First-principles data

(100) tetranickel nitride surface (Pm-3m, no. 221), terminated by 2 Ni over Ni₂N by r2SCAN meta-GGA -> electron work function 4.51 eV